Simulation summary

With r2SCAN+U, we obtain for Ga2CrO5 [No. 9] an atomic volume of 9.8 A^3/atom. With r2SCAN meta-GGA, we obtain for Nb3Cr2In [P-1] an atomic volume of 17.0 A^3/atom. Calculations on Zr4TaB2 [Pmmn] with r2SCAN meta-GGA yield an atomic volume of 17.1 A^3/atom. Calculations on Re(NH3)2O(OH)2 [No. 1] with r2SCAN+rVV10 yield an atomic volume of 6.9 A^3/atom. Calculations on NiPd3 [No. 194] with r2SCAN meta-GGA yield an atomic volume of 14.2 A^3/atom. Calculations on Li8Mn3GeO9 [Cm] with r2SCAN+U yield an atomic volume of 10.7 A^3/atom. With r2SCAN meta-GGA, we obtain for Cd4Nb2O9 [No. 158] an atomic volume of 12.8 A^3/atom. Calculations on BaCu8Te6S [Pm-3] with r2SCAN meta-GGA yield an atomic volume of 21.7 A^3/atom.